DFT results

When an extra Al atom in borosilicate glass with four B to 15 Si (charge +1, mean over cells' lowest sites) is calculated with DFT (r2SCAN) (remark: this method missed its lab check; the glass is a bond-switching model), the d_min(Al–X), X = any neighbouring atom is 1.69 Å.